Calculated properties

## CaPd6Cu6 (C2/m), neutral Pd vacancy (site 2 of 3), 26-atom cell, from the pure elements
HSE results
remark: doubtful: it includes the strain energy of another functional's geometry
formation energy: 1.44 eV

## tetragonal MgLa<sub>2</sub>Pd<sub>2</sub> (P4/mbm, No. 127), neutral La vacancy, 30-site supercell, all Δμ = 0 relative to the elemental phases
r²SCAN results
formation energy: 3.18 eV

## trigonal In<sub>2</sub>GaAl<sub>3</sub>As<sub>6</sub> (P3m1, No. 156), neutral As self-interstitial, 36-site supercell, all Δμ = 0 relative to the elemental phases
DFT-LDA results
remark: doubtful: it includes the strain energy of another functional's geometry
formation energy: 2.46 eV

## trigonal In<sub>3</sub>As<sub>2</sub>Sb (P-3m1, No. 164), neutral As-on-In antisite defect (next to 6 As), 24-site supercell, all Δμ = 0 relative to the elemental phases
GGA-PBEsol results
remark: doubtful
formation energy: 0.45 eV

## monoclinic YSc<sub>4</sub>In<sub>3</sub>N<sub>8</sub> (C2/m, No. 12), neutral N vacancy (next to 2 In and 4 Sc), 32-site supercell, all Δμ = 0 relative to the elemental phases
r2SCAN+D3(BJ) results
formation energy: 3.28 eV

## In5N2PAs2 (Imm2), neutral In vacancy (next to 3 N), 30-atom cell, from the pure elements
DFT-LDA results
remark: doubtful: it includes the strain energy of another functional's geometry
formation energy: 4.11 eV

## Ru2Cl5I (Amm2), neutral Xe interstitial, 32-atom cell, from the pure elements
r2SCAN+rVV10 results
formation energy: 2.66 eV

## monoclinic Zr<sub>5</sub>TaSb<sub>2</sub> (C2/c, No. 15), neutral Ta-on-Zr antisite defect (6-fold site), 32-site supercell, all Δμ = 0 relative to the elemental phases
PET-OMAD-S (machine-learned potential) results
formation energy: 0.91 eV

## rhombohedral MoBiF<sub>6</sub> (R-3, No. 148), neutral Mo-on-Bi antisite defect, 32-site supercell, all Δμ = 0 relative to the elemental phases
MS-B86bl results
remark: doubtful: it includes the strain energy of another functional's geometry
formation energy: 0.32 eV

## hexagonal VPdS<sub>2</sub> (P-6m2, No. 187), neutral S-on-Pd antisite defect, 36-site supercell, all Δμ = 0 relative to the elemental phases
r²SCAN results
formation energy: 0.79 eV

## cubic TiAl<sub>7</sub> (Fm-3m, No. 225), neutral Al-on-Ti antisite defect, Al-rich environment, 32 atoms per supercell
r²SCAN results
formation energy: 0.18 eV

## Ba3ScTa2O9 (P-3m1), neutral O interstitial, 30-atom cell, from the pure elements
GGA-PBEsol results
formation energy: -1.06 eV

## AgGaTe2 (R3m), neutral Te-on-Ga antisite, 28-atom cell, from the pure elements
GGA-PBEsol results
formation energy: 1.00 eV

## rhombohedral HfZrTi<sub>3</sub>N<sub>5</sub> (R3m, No. 160), neutral Hf vacancy, 40-site supercell, all Δμ = 0 relative to the elemental phases
GGA-PBEsol results
formation energy: 2.92 eV

## Ru3PtNi3Ge4 (P3m1), neutral Ru-on-Ge antisite (8-fold site), 33-atom cell, from the pure elements
AM05 results
remark: doubtful: it includes the strain energy of another functional's geometry
formation energy: 2.01 eV

## cubic HfTiMoNi (F-43m, No. 216), neutral Mo vacancy, 32-site supercell, all Δμ = 0 relative to the elemental phases
SevenNet-0 (machine-learned potential) results
formation energy: 0.33 eV